Relaxed structures from a DFT study of P on Se's site in MgZnSe2 (P-4m2)

They can include metastable forms and reference structures, such as a clean host or a free molecule. Learned potentials proposed many of the starting structures, and made any amorphous part.

A periodic cell (Mg12PSe23Zn12, charge +3), relaxed in DD-RSH-CAM with forces of up to 0.11 eV/Å left:
48
Lattice="-4.0806 -8.1612 -5.8158 4.0806 -8.1612 5.8158 -8.1612 4.0806 5.8158" pbc="T T T"
Zn -5.999 -5.812 -2.606
Se -6.068 -8 -1.531
Se -1.993 -4.078 -1.484
Se -1.995 -8.194 -1.366
Se -6.103 -3.839 -1.353
Se -1.934 -12.984 -0.921
Mg -8.116 -8.135 -0.006
Mg -4.119 -8.161 0.064
Mg -8.174 -4.115 0.053
Mg -4.009 -4.061 0.068
P -1.759 -14.379 0.89
Se -4.101 -10.252 1.485
Se -0.003 -10.248 1.49
Se -4.02 -6.106 1.493
Se 0.052 -6.039 1.535
Se -8.083 -2.05 1.502
Se -3.995 -2.024 1.526
Se 0.01 -1.95 1.528
Se -8.063 -6.148 1.567
Zn -10.139 -5.595 2.575
Zn -2.076 -10.138 2.845
Zn -6.119 -10.217 2.893
Zn -5.971 -6.032 2.946
Zn -2.005 -6.042 2.893
Zn -6.019 -2.029 2.886
Zn -2.015 -1.917 2.954
Zn -9.603 -2.065 3.328
Se 1.965 -8.464 4.055
Se -5.939 -8.154 4.24
Se -2.039 -8.122 4.196
Se -6.098 -4.029 4.341
Se -2.012 -3.996 4.269
Se -6.075 0.008 4.328
Se -6.228 -12.128 4.486
Mg -7.987 -7.723 5.459
Mg -0.01 -8.382 5.604
Mg 3.764 -8.212 5.72
Mg -3.951 -8.182 5.803
Mg -4.031 -4.014 5.786
Mg -0.156 -4.143 5.902
Mg -8.052 -4.043 5.934
Mg -8.089 0.06 5.86
Se 0.074 -6.37 7.184
Se -3.919 -6.11 7.228
Se -4.048 -2.004 7.32
Zn -6.016 -6.346 8.484
Zn -6.074 -2.314 8.636
Zn -2.342 -6.04 9.06

A periodic cell (Mg12PSe23Zn12, charge +2, net moment 1 μB), relaxed in DD-RSH-CAM:
48
Lattice="-4.0806 -8.1612 -5.8158 4.0806 -8.1612 5.8158 -8.1612 4.0806 5.8158" pbc="T T T"
Zn -6.353 -5.97 -2.996
Se -6.121 -8.011 -1.574
Se -6.1 -4.033 -1.538
Se -1.996 -8.169 -1.399
Se -2.022 -4.095 -1.448
Se -1.916 -12.978 -0.869
Mg -4.152 -8.091 -0.006
Mg -8.105 -4.136 -0.036
Mg -4.101 -4.079 0.01
Mg 0.03 -4.02 0.094
P -0.931 -14.152 0.797
Se -4.08 -10.153 1.451
Se -0.036 -10.178 1.543
Se -8.071 -6.159 1.515
Se -4.023 -6.089 1.505
Se -8.087 -2.073 1.456
Se -4.039 -2.05 1.511
Se 0.005 -1.911 1.524
Se 0.064 -6.052 1.592
Zn -10.128 -5.625 2.574
Zn -6.095 -10.238 2.863
Zn -2.111 -10.156 2.915
Zn -6.009 -6.058 2.928
Zn -2.013 -6.076 2.935
Zn -6.043 -2.042 2.911
Zn -2.053 -1.937 2.956
Zn -9.62 -2.041 3.273
Se -5.962 -8.169 4.222
Se -6.073 -12.238 4.307
Se 1.969 -8.366 4.295
Se -2.02 -8.133 4.28
Se -6.105 -4.059 4.338
Se -1.989 -4.009 4.289
Se -6.164 -0.04 4.357
Mg -7.878 -7.845 5.68
Mg -0.043 -8.19 5.828
Mg -3.997 -8.143 5.818
Mg -4.032 -4.071 5.8
Mg -4.075 -0.013 5.769
Mg -8.065 -4.023 5.924
Mg -0.142 -4.12 5.978
Se -4.133 -6.118 7.296
Se -4.055 -2.034 7.316
Se -0.264 -6.193 7.356
Zn -6.13 -6.24 8.669
Zn -6.041 -2.318 8.696
Zn -2.206 -6.168 8.814
Mg -4.089 -4.095 11.446

A periodic cell (Mg12PSe23Zn12, charge +1), relaxed in DD-RSH-CAM:
48
Lattice="-4.0806 -8.1612 -5.8158 4.0806 -8.1612 5.8158 -8.1612 4.0806 5.8158" pbc="T T T"
Se -4.106 -9.146 -4.064
P -4.089 -6.779 -4.096
Zn -2.071 -6.255 -2.932
Zn -6.078 -6.212 -2.86
Zn -1.998 -9.982 -2.746
Se -2.08 -12.205 -1.575
Se -2.147 -4.114 -1.607
Se -6.101 -4.12 -1.517
Se -6.234 -8.09 -1.275
Se -1.957 -8.073 -1.262
Mg -8.124 -4.084 0.012
Mg -4.1 -4.088 0.028
Mg 0.102 -8.27 0.149
Mg -4.099 -8.119 0.081
Mg -8.284 -8.132 0.156
Se -0.009 -10.443 1.465
Se -4.027 -10.208 1.48
Se -0.039 -6.103 1.505
Se -8.152 -2.052 1.527
Se -4.051 -2.023 1.497
Se -8.223 -6.064 1.591
Se -4.142 -6.086 1.575
Zn -6.052 -10.193 2.839
Zn -2.024 -10.24 2.919
Zn -2.092 -6.082 2.921
Zn -6.09 -2.066 2.891
Zn -6.173 -6.124 2.986
Zn -2.133 -1.817 3.019
Se 1.912 -8.192 4.117
Se -5.98 -12.266 4.18
Se -1.974 -3.981 4.231
Se -6.138 -8.228 4.334
Se -2.035 -8.164 4.268
Se -6.09 0.021 4.274
Se -6.111 -4.068 4.357
Mg -8.216 -0.423 5.429
Mg -8.215 -8.371 5.73
Mg -4.061 -8.209 5.795
Mg -0.007 -8.167 5.784
Mg -4.009 -4.058 5.758
Mg 0.007 -4.084 5.809
Se -4.034 -6.128 7.24
Se 0.078 -6.14 7.278
Se -4.071 -2.074 7.34
Zn -6.086 -6.187 8.592
Zn -1.983 -6.142 8.608
Zn -6.142 -1.996 8.653
Mg -4.086 -3.909 11.1

A periodic cell (Mg12PSe23Zn12, net moment 1 μB), relaxed in DD-RSH-CAM:
48
Lattice="-4.0806 -8.1612 -5.8158 4.0806 -8.1612 5.8158 -8.1612 4.0806 5.8158" pbc="T T T"
Zn -2.045 -10.177 -2.912
Zn -6.079 -6.119 -2.917
Zn -2.083 -6.115 -2.915
Se -2.067 -12.251 -1.542
Se -6.128 -8.165 -1.498
Se -2.029 -8.166 -1.49
Se -6.131 -4.077 -1.494
Se -2.034 -4.069 -1.488
Mg -8.164 -8.156 0
Mg -4.081 -8.164 -0.009
Mg 0.007 -8.209 0.01
Mg -8.164 -4.074 0.012
Mg -4.085 -4.072 -0.002
Mg 0.002 -4.034 0.013
Se 0.002 -10.32 1.479
Se -4.063 -10.208 1.488
Se -8.166 -6.121 1.51
Se -4.083 -6.122 1.498
Se -0.013 -6.122 1.474
Se -8.163 -2.039 1.518
Se -4.089 -2.038 1.512
Se -0.003 -1.924 1.483
P -0.001 -14.287 1.636
Zn -6.101 -10.204 2.875
Zn -2.033 -10.22 2.906
Zn -6.119 -6.116 2.9
Zn -2.043 -6.124 2.895
Zn -6.13 -2.042 2.917
Zn -2.042 -2.025 2.905
Se -6.104 -12.231 4.288
Se -6.095 -8.175 4.287
Se -2.036 -8.168 4.292
Se 2.007 -8.159 4.273
Se -6.118 -4.089 4.317
Se -2.034 -4.079 4.29
Se -6.127 0.004 4.319
Mg -8.172 -12.138 5.718
Mg -8.164 -8.266 5.717
Mg -4.066 -8.174 5.816
Mg -0.011 -8.159 5.82
Mg -4.068 -4.082 5.806
Mg -0.007 -4.095 5.813
Se -4.075 -6.123 7.312
Se 0 -6.124 7.325
Se -4.079 -2.042 7.313
Zn -6.117 -6.145 8.711
Zn -2.036 -6.129 8.718
Zn -6.139 -2.044 8.685

A periodic cell (Mg12PSe23Zn12, charge -1), relaxed in DD-RSH-CAM:
48
Lattice="-4.0806 -8.1612 -5.8158 4.0806 -8.1612 5.8158 -8.1612 4.0806 5.8158" pbc="T T T"
Zn -5.953 -6.124 -3.027
Zn -2.212 -6.123 -3.03
Zn -2.056 -10.184 -2.9
Se -2.034 -12.23 -1.513
Se -6.131 -8.151 -1.506
Se -2.033 -8.144 -1.512
Se -6.134 -4.094 -1.512
Se -2.036 -4.096 -1.519
Mg -0.001 -12.309 0.049
Mg -8.157 -8.158 -0.002
Mg -4.079 -8.173 -0.025
Mg -0.007 -8.162 -0.011
Mg -8.167 -4.058 -0.007
Mg -4.082 -4.068 -0.033
Mg -0.014 -4.071 -0.007
Mg -0.005 -16.244 0.052
P -0.003 -14.281 1.455
Se -4.075 -10.205 1.502
Se -0.002 -10.193 1.492
Se -8.167 -6.111 1.499
Se -4.078 -6.118 1.485
Se 0.001 -6.122 1.498
Se -8.179 -2.041 1.525
Se -4.074 -2.042 1.506
Se -0.003 -2.05 1.492
Zn -6.112 -10.21 2.918
Zn -2.025 -10.22 2.913
Zn 2.022 -10.216 2.913
Zn -6.119 -6.122 2.894
Zn -2.043 -6.123 2.902
Zn 2.037 -6.122 2.925
Zn -6.129 -2.038 2.887
Zn -2.026 -2.025 2.918
Se -6.136 -12.257 4.305
Se -6.127 -8.153 4.297
Se -2.041 -8.162 4.309
Se 2.045 -8.172 4.304
Se -6.114 -4.079 4.305
Se -2.036 -4.083 4.313
Se -6.122 -0.004 4.309
Mg -4.092 -8.186 5.814
Mg 0.01 -8.151 5.818
Mg -4.077 -4.087 5.819
Mg 0.016 -4.104 5.823
Se -4.087 -6.134 7.315
Se 0.016 -6.13 7.338
Se -4.082 -2.041 7.323
Zn -2.029 -6.124 8.709

A periodic cell (Mg12PSe23Zn12, charge +2, atomic moments summing to 0.5 μB), relaxed in r2SCAN+rVV10:
48
Lattice="-4.0806 -8.1612 -5.8158 4.0806 -8.1612 5.8158 -8.1612 4.0806 5.8158" pbc="T T T"
Zn -2.091 -10.064 -2.925
Zn -6.642 -6.129 -2.625
Se -2.2 -12.165 -1.624
Se -2.096 -8.013 -1.607
Se -6.074 -4.087 -1.561
Se -1.995 -4.043 -1.564
Se -6.119 -8.17 -1.541
Mg -0.312 -11.898 -0.082
Mg -4.149 -12.169 0.015
Mg -4.094 -8.127 -0.013
Mg -0.116 -8.062 -0.005
Mg -8.111 -4.115 0.007
Mg -4.016 -4.123 -0.033
Mg -8.107 -8.209 0.063
Se -0.061 -6.047 1.524
Se -4.042 -2.096 1.503
Se -0.001 -1.914 1.477
Se -4.166 -10.144 1.578
Se -0.069 -10.089 1.569
Se -8.159 -6.151 1.566
Se -4.079 -6.128 1.554
Se -7.879 -2.159 1.6
Zn -6.117 -5.621 2.634
Zn -2.021 -2.045 2.847
Zn -9.995 -1.897 2.791
Zn -6.172 -10.483 2.925
Zn -2.12 -10.154 2.928
Zn 2.027 -10.179 2.896
Zn 1.966 -6.11 2.877
Zn -2.035 -6.068 2.965
Zn -5.937 -2.089 3.042
Se 1.974 -8.131 4.238
Se -6.036 -12.481 4.273
Se -2.112 -8.13 4.295
Se -2.072 -4.029 4.294
Se -6.054 -0.054 4.349
Se -6.117 -4.104 4.443
Se -6.27 -8.871 4.95
Mg -0.034 -8.242 5.778
Mg -8.143 0.071 5.822
Mg -4.037 -4.094 5.881
Mg -3.96 -8.245 6
P -7.272 -10.051 6.651
Se -0.05 -6.146 7.231
Se -4.097 -6.144 7.358
Se -4.098 -2.061 7.416
Zn -2.052 -6.296 8.675
Mg -4.101 -4.078 11.442
